Simulation summary

| Compound | Symmetry | Case | Functional | Result | expt. |
|---|---|---|---|---|---|
| antiperovskite Ba3SnO | Pm-3m | As substituting for O, 1 in 8 | DFT (r2SCAN) | lattice constant a 5.564 Å; average distance from the dopant site to its 6 nearest neighbors 2.985 Å; volume change per atom 5.464 % | - |
| ordered Mg$_{0.8}$Zn$_{0.2}$Cu | #123 | - | DFT (r2SCAN) | lattice constant a 3.090 Å; c 15.28 Å; ρ 5.469 g cm⁻³; average nearest-neighbor distance ⟨d$_{NN}$⟩ 2.646 Å; separation of the closest pair of atoms 2.547 Å | - |
| Ta$_2$TiO$_6$ | #12 | N$_\text{O}$ defect (site 4 of 5), with 4.17% nitrogen | DFT (r2SCAN) | lattice constant a 9.079 Å; unit cell dimension b 6.756 Å; c 7.389 Å; average distance from the dopant site to its 3 nearest neighbors 1.996 Å; volume change per atom -0.083 % | - |
| Ta14AuS2 | R-3 | N substituting for S, 1 in 4 | DFT (r2SCAN) | lattice constant a 7.430 Å; c 18.19 Å; average distance from the dopant site to its 6 nearest neighbors 2.298 Å; volume change per atom -1.263 % | - |
| RuRh$_5$Al$_6$ | #71 | Ge$_\text{Al}$ defect (next to 6 Rh and 2 Ru), site fraction 1/12 | DFT (r2SCAN) | lattice constant a 4.207 Å; unit cell dimension b 5.966 Å; c 12.63 Å; average distance from the dopant site to its 8 nearest neighbors 2.564 Å; volume change per atom 0.326 % | - |
| PtPb$_2$ | #140 | - | DFT (r2SCAN) | lattice constant a 6.998 Å; c 5.836 Å; ρ 14.16 g cm⁻³; average nearest-neighbor distance ⟨d$_{NN}$⟩ 2.975 Å; separation of the closest pair of atoms 2.918 Å | - |
| Co$_3$Ni$_2$ZnSi$_9$ | #5 | intermediate pair | DFT (r2SCAN) | lattice constant a 5.351 Å; unit cell dimension b 26.86 Å; c 5.353 Å; closest separation of the Zn atom pair 3.778 Å | - |
| Ca3MnN3 | Cmcm | C substituting for N (5-fold site), 1 in 12 | hybrid DFT (HSE06) | lattice constant a 8.380 Å; unit cell dimension b 10.24 Å; c 5.008 Å; mean distance between the dopant and the closest atom 1.689 Å; volume change per atom 0.709 % | - |
| LuTaO$_4$ | #13 | S$_\text{O}$ defect (4-fold site), site fraction 1/16 | hybrid DFT (HSE06) | lattice constant a 5.054 Å; unit cell dimension b 5.862 Å; c 5.314 Å; mean distance between the dopant and the closest atom 2.384 Å; volume change per atom 5.481 % | - |
| W$_2$MoVTe$_8$ | #156 | Bi$_\text{Te}$ defect (site 3 of 8), site fraction 1/24 | r²SCAN+rVV10 | lattice constant a 3.544 Å; c 28.48 Å; average distance from the dopant site to its 3 nearest neighbors 2.896 Å; volume change per atom 0.122 % | - |
| Zr$_5$Al$_2$Sn | #69 | Hf$_\text{Zr}$ defect (14-fold site), site fraction 1/20 | DFT (r2SCAN) | lattice constant a 10.43 Å; unit cell dimension b 10.44 Å; c 12.55 Å; average distance from the dopant site to its 14 nearest neighbors 3.190 Å; volume change per atom -0.210 % | - |
| Ag3P11 | Cm | - | DFT (r2SCAN) | lattice constant a 13.04 Å; unit cell dimension b 7.591 Å; c 6.634 Å | - |
| PbCdSe$_2$ | #160 | P$_\text{Se}$ defect (3-fold site), site fraction 1/14 | r²SCAN+rVV10 | lattice constant a 4.210 Å; c 23.18 Å; average distance from the dopant site to its 3 nearest neighbors 2.537 Å; volume change per atom -0.574 % | - |
| rhombohedral double perovskite Ba$_2$BiTaO$_6$ | - | Ac$_\text{Ba}$ defect, site fraction 1/8 | DFT-PBEsol | lattice constant a 6.130 Å; c 14.34 Å; average distance from the dopant site to its 3 nearest neighbors 2.523 Å; volume change per atom 0.163 % | - |
| MnAl$_3$ | #69 | - | DFT (r2SCAN) | lattice constant a 5.320 Å; unit cell dimension b 5.323 Å; c 7.883 Å; ρ 4.043 g cm⁻³; average nearest-neighbor distance ⟨d$_{NN}$⟩ 2.660 Å; mean bond length at the Al site for 12-fold coordination 2.703 Å | MnAl3 (phase not stated): density 3.896 g/cm³ (X-ray) |
| CaLaPdCu | #38 | Y$_\text{La}$ defect, site fraction 1/6 | DFT (r2SCAN) | lattice constant a 4.400 Å; unit cell dimension b 4.015 Å; c 10.95 Å; average distance from the dopant site to its 7 nearest neighbors 3.023 Å; volume change per atom -1.325 % | - |